* CaLa2PtO6(10-1) surface (P21/c): r2SCAN+rVV10 specific surface energy 1.58 J m-2
* Y3Te2 (R-3m): r²SCAN magnetization M 0.14 μB per atom
* Hf3ZrN (Cm), isolated P impurity: r²SCAN enthalpy of solution of P -1.34 eV, P dissolution enthalpy under solute-saturated conditions 2.36 eV, ΔV per P atom 13.9 Å3
* Ca12Ni6Pt6BP12 (Pm), no spin: r²SCAN crystallographic density Dx 5.75 g/cc, crystal binding energy relative to isolated atoms 4.68 eV atom⁻¹, D(EF) 0.154 per eV per atom